Simulation summary

Compound	Symmetry	Method	Remark	Result
magnesium cadmium telluride (MgCd2Te3)	Cc	r²SCAN+rVV10 shifted to the HSE06 gap	-	n∞ 2.53; electronic dielectric constant 6.38; refractive index at 589 nm 2.84; static electronic birefringence 0.003; 589 nm birefringence 0.008; direct optical absorption onset E_onset at 1 μm⁻¹ 2.18 eV
intermetallic La3PtZn3	Imm2	DFT (r2SCAN)	-	L* value 81; redness (a*) -1; CIE b* 10; chroma (C*ab) 10
intermetallic SrHf2Pt2	I4/mmm	DFT (r2SCAN)	-	Fermi-level density of states 0.55 per eV per atom
rubidium potassium zinc phosphide (RbKZn2P2)	P-3m1	r²SCAN+rVV10	-	average volume per atom 24.7 Å^3/atom
NaCoS2O8	C2/m	r²SCAN+U	-	distance to the convex hull 13 meV per atom; mass density 3.14 g/cc
Tl2Ag3P3O12	C2/c	DFT (r2SCAN)	-	DOS effective mass md* of the conduction band 0.40 mₑ; CB effective density of states at 300 K 6.3e+18 per cm³; energy of the next conduction band above the lowest one 1.49 eV; hole effective mass mh* 10 mₑ; density-of-states mass md* for holes 13 mₑ; effective valence band density of states (300 K) 1.2e+21 per cm³
Y3RuIn	Fmmm	DFT (r2SCAN)	-	average Bader charge of Y 1.38 e; average Bader charge of Ru -2.47 e; average Bader charge of In -1.66 e
intermetallic Zr3Cu4Al2	C2/m	DFT (r2SCAN)	metallic, and in good metals electrons carry most of the heat	K/G 2.38; speed of sound (longitudinal) 5.50 km/s; transverse acoustic velocity 2.85 km/s; mean sound velocity vm 3.19 km/s; Debye temperature TD 374 K; κL,min 0.96 W m-1 K-1
calcium bismuth sulfide (CaBi2S4)	R-3m	r²SCAN+rVV10	-	DOS effective mass md* of the conduction band 0.75 mₑ; CB effective density of states at 300 K 1.6e+19 per cm³; energy of the next conduction band above the lowest one 0.25 eV; hole effective mass mh* 1.2 mₑ; density-of-states mass md* for holes 1.1 mₑ; effective valence band density of states (300 K) 2.8e+19 per cm³
Nb5VSb2	P-4m2	DFT (r2SCAN)	-	nearest-neighbour Nb–V distance 2.60 Å; shortest Nb–Nb bond length 2.62 Å; nearest-neighbour Nb–Sb distance 2.89 Å
barium manganese hafnium oxide (Ba2MnHfO6)	Fm-3m	r²SCAN+U	-	G 116 GPa; Young modulus 284 GPa; negative ratio of transverse to axial strain 0.23; mass density 7.67 g/cc; bulk modulus −V(∂P/∂V) 173 GPa; universal elastic anisotropy (AU) 0.00
Sr6Cu2N	P21/c	DFT (r2SCAN)	-	average Bader volume of Sr 27.6 Å³; average Bader volume of Cu 57.8 Å³; average Bader volume of N 22.3 Å³